With PBEsol, we obtain for ZnHgF3 in R-3c a formation energy of -1.64 eV/atom. Calculations on Sr2ZrPbO6 in P4mm with PBEsol yield a formation energy of -2.49 eV/atom.